triclinic Al2As3Ga3InSb3 in P1, triclinic | TASK | mean electron effective mass: 0.15 m_e
orthorhombic As3Sc5Se3 in Pmm2, orthorhombic | DFT (PBEsol) (remark: doubtful) | mean electron effective mass: 1.48 m_e
Sn2PtSe6 in P-31m | vdW-DF2 | mean electron effective mass: 0.11 m_e
orthorhombic Ca3SSi in Imma, orthorhombic | mTASK (remark: doubtful) | mean electron effective mass: 0.71 m_e
tetragonal Cd2SeTe in I-42d, tetragonal | TASK | mean electron effective mass: 0.13 m_e
NaLiTe in P4/nmm | WC | mean electron effective mass: 0.20 m_e
rhombohedral SSb2Se2 in R3m, rhombohedral, freestanding sheet, 3L | TASK | mean electron effective mass: 0.17 m_e
CdMg2HgS3Se in Amm2 | MS2 | mean electron effective mass: 0.19 m_e